First-principles data

We ran r2SCAN+U on Y2Mg2O5 (space group Pnnm) and found that its density is 4.31 g/cm³.

We ran DFT (r2SCAN) on RbNi12CuZn9Sb2 (space group Pmm2) and found that its density is 7.93 g/cm³, its energy above competing phases is 43 meV/atom, its cohesive energy is 3.36 eV/atom and its states at Fermi level is 0.41 per eV per atom.

When orthorhombic NbCu7LaBa16Te7O48 (space group Cmmm, #65) is calculated with r2SCAN+U, the density is 6.72 g/cm³ and the energy above competing phases is 28 meV/atom.

When tetragonal BeAgNaSiS4 (space group I-4, #82) is calculated with DFT (r2SCAN), the density is 3.13 g/cm³ and the energy above competing phases is 22 meV/atom.

We ran DFT (r2SCAN) on monoclinic Pb4Al2AgZr7HfN4 (space group Pm, #6) and found that its density is 8.48 g/cm³, its cohesive energy is 5.48 eV/atom and its states at Fermi level is 0.30 per eV per atom.

We ran DFT (r2SCAN) on tetragonal Al4InN5 (space group I-4, #82) and found that its density is 4.31 g/cm³, its energy above competing phases is 43 meV/atom and its cohesive energy is 5.35 eV/atom.

When hexagonal Ru2Ta (space group P63/mmc, #194) is calculated with DFT (r2SCAN), the density is 14.16 g/cm³, the cohesive energy is 6.80 eV/atom and the states at Fermi level is 0.871 per eV per atom.

We ran DFT (r2SCAN) on CsNi32Al22Te2 (space group P4/mmm) and found that its density is 6.52 g/cm³, its energy above competing phases is 38 meV/atom, its cohesive energy is 4.66 eV/atom and its states at Fermi level is 0.47 per eV per atom.